Simulation summary

| Compound | Space group | Case | Theory | Remark | Result |
|---|---|---|---|---|---|
| 4H-carborundum | - | aluminum atom occupying a carbon lattice site, site 2b, first shell 4 × Si at 1.88 Å on average, in the dopant's best-case growth limit, with Al at 0 eV and C at -0.59 eV versus their elemental reference phases | r2SCAN with HSE06 band edges | a lower state may be missing; an unsure finite-size correction; not checked against measurements | E$_{f}$(q = +5, E$_{F}$ = E$_{VBM}$) 3.74 eV; E$_{f}$(q = +3, E$_{F}$ = E$_{VBM}$) 4.28 eV |
| ZrO2 | Pca21 | C on Zr's site, in the growth that favours it most, with chemical potentials relative to the elements of -1.89 eV for C and -8.99 eV for Zr | r2SCAN with HSE06 band edges | not checked against measurements | E$_{f}$(q = +4, E$_{F}$ = E$_{VBM}$) -1.08 eV; E$_{f}$(q = +3, E$_{F}$ = E$_{VBM}$) -0.43 eV; E$_{f}$(q = +2, E$_{F}$ = E$_{VBM}$) 0.33 eV; E$_{f}$(q = 0, E$_{F}$ = E$_{VBM}$) 1.99 eV; E$_{f}$(q = -1, E$_{F}$ = E$_{VBM}$) 6.67 eV; E$_{f}$(q = -2, E$_{F}$ = E$_{VBM}$) 10.13 eV |